DFT results

carbon impurity at the (112̄3)[11̄00] symmetric tilt boundary in hexagonal close-packed ruthenium, solute on the Ru site 0.3 Å away from the interface plane, boundary area of 0.83 nm² per solute atom by r2SCAN meta-GGA (remark: this method missed its lab check) -> segregation energy from an interstitial site in bulk Ru (negative if bound) 0.23 eV